Ta2TiBi [Cmcm], using the Hf2TiBi cell parameters | r²SCAN | computed energy gap: 0.00 eV